With PET-OMat-S (machine-learned potential), we obtain for monoclinic C2Hf2N3Nb3 (C2/m) a formation energy of -1.10 eV/atom. Calculations on hexagonal Ge6Hf3Mn3Y (P6mm) with PET-OMat-S (machine-learned potential) yield a formation energy of -0.30 eV/atom. With SevenNet-l3i5 (machine-learned potential), we obtain for cubic NiPdSi (F-43m) a formation energy of -0.17 eV/atom. With DFT-r2SCAN, we obtain for rhombohedral Mg2O5Sn3 (R3m) (remark: doubtful: it includes the strain energy of another functional's geometry) a formation energy of -1.69 eV/atom. Calculations on In2Ga3P5 (R3m) with DFT-PBEsol yield a formation energy of -0.29 eV/atom. Calculations on orthorhombic CrCs3F12V2 (Amm2) with DFT-PBEsol yield a formation energy of -2.85 eV/atom. Calculations on monoclinic S2Se6VW3 (Pm) with PBE+D3(BJ) yield a formation energy of -0.68 eV/atom. Calculations on trigonal Al5As2GaN4 (P31m) with DFT-PBE (remark: doubtful: it includes the strain energy of another functional's geometry) yield a formation energy of -0.61 eV/atom. Calculations on HfTaSiGe (Pmn21) with DFT (LDA) (remark: doubtful: it includes the strain energy of another functional's geometry) yield a formation energy of -0.34 eV/atom. Calculations on orthorhombic FePt2Re (Pmmm) with DFT-PBE (remark: not the ground state) yield a formation energy of -0.07 eV/atom. Calculations on orthorhombic MoO9W2 (Cmmm) with DFT-PBE (remark: doubtful: it includes the strain energy of another functional's geometry) yield a formation energy of -2.06 eV/atom. With DFT-r2SCAN, we obtain for FeCoNiSi6 (Imm2) (remark: doubtful: it includes the strain energy of another functional's geometry) a formation energy of -0.33 eV/atom. With DFT (LDA), we obtain for tetragonal BN3Sc2 (P4/mmm) (remark: doubtful: it includes the strain energy of another functional's geometry) a formation energy of -1.03 eV/atom. Calculations on hexagonal SSeSn (P6_3mc) with DFT-PBE (remark: doubtful: it includes the strain energy of another functional's geometry) yield a formation energy of -0.34 eV/atom. With DFT-PBEsol, we obtain for orthorhombic AlAsCd3Pt3 (Pmm2) a formation energy of -0.32 eV/atom. With DFT-PBEsol, we obtain for tetragonal AgEuNiP2 (I-4m2) a formation energy of -0.68 eV/atom. Calculations on trigonal Ge3HfSn4 (P3m1) with AM05 (remark: doubtful: it includes the strain energy of another functional's geometry) yield a formation energy of 0.28 eV/atom. With DFT-PBE, we obtain for cubic MgO4Sc2 (Fd-3m) a formation energy of -3.36 eV/atom. With PBE+D3, we obtain for tetragonal germanium dioxide (GeO2) (P4_2/nmc) a formation energy of -1.42 eV/atom. Measurements on GeO2 (hexagonal, P3121) find a formation enthalpy of -1.904 eV/atom (298 K). Calculations on vacancy-ordered double perovskite cesium hexachlorotungstate(IV) (Fm-3m) with DFT (LDA) (remark: doubtful: it includes the strain energy of another functional's geometry) yield a formation energy of -1.61 eV/atom. Measurements on it find a formation enthalpy of -1446 kJ/mol, or -1.665 eV/atom (298 K, combustion calorimetry). With revPBE, we obtain for rhombohedral GaLaO3 (R-3c) (remark: doubtful: it includes the strain energy of another functional's geometry) a formation energy of -2.50 eV/atom. Calculations on In5AsSb4 (R3m) with DFT-PBE yield a formation energy of -0.13 eV/atom. Calculations on LaBiGa2O6 (P-3m1) with SevenNet-0 (machine-learned potential) yield a formation energy of -2.06 eV/atom. With DFT-r2SCAN, we obtain for monoclinic Ge2HfNiSi2 (C2) (remark: doubtful: it includes the strain energy of another functional's geometry) a formation energy of 0.03 eV/atom.